Computed values

GGA-PBEsol run on Ga3As2Sb in I-4m2 (remark: doubtful: the gap is so narrow that the bands may be crossed or inverted) finished: computed smallest direct gap = 0.028 eV
HSE run on SnGe2S3 in P3m1, (11-20) surface, 3.8 Å film finished: computed smallest direct gap = 2.003 eV